| crystal | functional | remark | result |
|---|---|---|---|
| amorphous 39.9In2O3·49ZnO·11.2SnO2 | r²SCAN+rVV10 | a learned potential made the glass | ρ 6.496 g cm⁻³; elastic modulus 101 GPa; cation coordination number (mean) 5.18; mean bond length ⟨d⟩ 2.106 Å; energy of formation from the elements -1.70 eV/atom |
| amorphous Ge18Si12Te70 | r²SCAN+rVV10 | a learned potential made the glass | ρ 5.017 g cm⁻³; elastic modulus 19.8 GPa; CN_avg 2.63; mean bond length ⟨d⟩ 2.629 Å; energy of formation from the elements 0.0451 eV/atom |
| amorphous 68.2SiO2·17.6Na2O·14.1BaO | r²SCAN+rVV10 | a learned potential made the glass | ρ 2.893 g cm⁻³; elastic modulus 50.0 GPa; cation coordination number (mean) 4.69; mean bond length ⟨d⟩ 2.087 Å; energy of formation from the elements -2.87 eV/atom |
| amorphous 84.4HfO2·15.6Y2O3 | r²SCAN+rVV10 | a learned potential made the glass | ρ 8.241 g cm⁻³; elastic modulus 138 GPa; cation coordination number (mean) 6.38; mean bond length ⟨d⟩ 2.158 Å; energy of formation from the elements -3.77 eV/atom |